{"compound": "magnesium ruthenium palladium silicide Mg3RuPd2Si3", "space_group": "P-62m, hexagonal", "method": "GGA-PBEsol", "remark": "without LO-TO splitting", "highest-frequency Γ mode without LO–TO splitting [cm-1]": 374}
{"compound": "HgPb3S2SeTe", "space_group": "I4mm, tetragonal", "method": "PET-MAD-S 1.6 (machine-learned potential)", "remark": "without LO-TO splitting", "highest-frequency Γ mode without LO–TO splitting [cm-1]": 237}
{"compound": "Ti3Ir intermetallic", "space_group": "P4/mmm, tetragonal", "method": "GGA-PBEsol", "remark": "without LO-TO splitting", "highest-frequency Γ mode without LO–TO splitting [cm-1]": 267}
{"compound": "Mg3IrAu2 intermetallic", "space_group": "P4/mmm, tetragonal", "method": "GGA-PBEsol", "remark": "without LO-TO splitting", "highest-frequency Γ mode without LO–TO splitting [cm-1]": 313}
{"compound": "Pt2NiTi3 intermetallic", "space_group": "R3m, rhombohedral", "method": "PET-OMat-S (machine-learned potential)", "remark": "without LO-TO splitting", "highest-frequency Γ mode without LO–TO splitting [cm-1]": 286}
{"compound": "Hg3SnSe3Te", "space_group": "Amm2, orthorhombic", "method": "MACE-MPA-0 (machine-learned potential)", "remark": "without LO-TO splitting", "highest-frequency Γ mode without LO–TO splitting [cm-1]": 123}
{"compound": "C6H28N6S6Si2", "space_group": "P-1, triclinic", "method": "MACE-MPA-0 (machine-learned potential)", "remark": "without LO-TO splitting", "highest-frequency Γ mode without LO–TO splitting [cm-1]": 3252}
{"compound": "Sr2PtAuIn12 intermetallic", "space_group": "I4/mmm, tetragonal", "method": "HSE06", "remark": "without LO-TO splitting", "highest-frequency Γ mode without LO–TO splitting [cm-1]": 190}
{"compound": "Nb2InSn3", "space_group": "Fdd2", "method": "PET-MAD-S 1.6 (machine-learned potential)", "remark": "without LO-TO splitting", "highest-frequency Γ mode without LO–TO splitting [cm-1]": 236}
{"compound": "Rb2NaBi intermetallic", "space_group": "P6_3/mmc, hexagonal", "method": "BEEF-vdW", "remark": "doubtful: the result may have an error that comes from the set-up or the analysis; without LO-TO splitting", "highest-frequency Γ mode without LO–TO splitting [cm-1]": 162}
{"compound": "rubidium magnesium zinc fluoride Rb2MgZnF6", "space_group": "Fm-3m, cubic", "method": "PET-MAD-S 1.6 (machine-learned potential)", "remark": "without LO-TO splitting", "highest-frequency Γ mode without LO–TO splitting [cm-1]": 478}
{"compound": "PdIn5 intermetallic", "space_group": "P4/mmm, tetragonal", "method": "PET-OMat-S (machine-learned potential)", "remark": "without LO-TO splitting", "highest-frequency Γ mode without LO–TO splitting [cm-1]": 145}